Computed values

crystal & space group & case & functional & remark & result \\
\hline
Hf2Mo2C3 & C2/m & (001) surface, 15.6 Å film & HSE12s & doubtful: it includes the strain energy of another functional's geometry & surface formation energy 2.45 J/m2 \\
TaV$_3$Se$_{10}$ & Pm, no. 6 & - & r²SCAN+rVV10 & doubtful: it includes the strain energy of another functional's geometry & enthalpy of formation -0.44 eV/atom \\
UAl$_3$ & Pm$\bar{3}$m, no. 221 & (111) slab, d$_{slab}$ = 9.7 Å & DFT-LDA & not the ground state; doubtful: it includes the strain energy of another functional's geometry & surface formation energy 1.73 J/m2 \\
Ca$_3$Mg$_4$La & P4/mmm, no. 123 & neutral antisite La on the Ca sublattice (site 1 of 2), 32-atom supercell, referenced to the pure elements & DFT-LDA & - & formation enthalpy 0.03 eV \\
In6Se3S2 & C2/m & neutral In vacancy (next to 3 S), 33-atom cell & DFT-LDA & doubtful & near-Fermi-level density of states (DOS, window half-width ≈ 0.4 eV) 0.196 states/eV per atom \\
Mg₃AuN & Pm-3m & neutral nitrogen vacancy (VN), 40-atom supercell & HSE06 hybrid DFT & doubtful & near-Fermi-level density of states (DOS, window half-width ≈ 0.4 eV) 0.282 states/eV per atom \\
SiSO & I2$_1$2$_1$2$_1$, no. 24 & - & HSE06 hybrid DFT & - & bulk elastic modulus 32 GPa \\
Zr$_2$TiO$_6$ & P4$_2$/mnm, no. 136 & - & HISS+SOC & - & computed lowest direct band-gap energy E$_{dir}$ 5.096 eV \\
delafossite CuInO$_2$ & R$\bar{3}$m, no. 166 & Zn incorporated on the In sublattice, 1/7 substitution & DFT (PBEsol) & - & substitution energy E$_{sub}$ 1.06 eV \\
Rb$_3$NaW$_2$O$_8$ & P$\bar{3}$m1, no. 164 & H incorporated on the O sublattice (2-fold site), 1/16 substitution & DFT (PBEsol) & - & computed width of the largest electronic gap close to E$_F$ 3.327 eV; computed highest occupied to lowest unoccupied eigenvalue gap 0.722 eV \\
Pt$_6$Ge$_3$Si & Amm2, no. 38 & - & r2SCAN meta-GGA & - & computed E$_g$ 0.00 eV \\
CsYMnBr$_6$ & P312, no. 149 & (11$\bar{2}$0) slab, d$_{slab}$ = 14.0 Å & HISS & doubtful: it includes the strain energy of another functional's geometry & surface formation energy 0.16 J/m2 \\
Zr$_2$Ti$_3$CrN$_6$ & C2/m, no. 12 & neutral antisite Cr on the Zr sublattice, 24-atom supercell & PBEsol+DMFT & - & largest local d moment surviving at long times in the paramagnet 2.121 μB; max. d-shell μ$_{inst}$ 2.572 μB \\
Sc3Pd2Al3Si & P31m & neutral Sc vacancy, 54-atom cell, from the pure elements & DFT (PBEsol) & - & formation enthalpy 2.89 eV \\
TaPtAl & F$\bar{4}$3m, no. 216 & - & r2SCAN meta-GGA & - & bulk elastic modulus 190 GPa \\
K$_3$ReC$_4$N$_4$O$_2$ & P$\bar{1}$, no. 2 & - & HSE06 hybrid DFT & - & cell length a 6.448 Å; unit-cell parameter b 7.008 Å; c-axis lattice parameter 7.517 Å \\